Compound; System; Method; Remark; ΔE of the same dissociation, separated reactants to lowest-energy product found, bonding not necessarily as in the equation [eV]
bare surface of noncrystalline Al2O3; "etch step *AlCl + HCl(g) → *AlCl-Cl + H (on 1 Cl) (HCl splitting its H-Cl bond; once the site has reacted with 1 HCl), site Al initially bonded to O (1.71 Å), O (1.79 Å), O (1.82 Å) and Cl (2.11 Å), 1.11 nm² cell"; RPBE//r2SCAN+rVV10; "not checked against measurements; one patch of a glass that a learned potential made; other bonds change too"; -0.41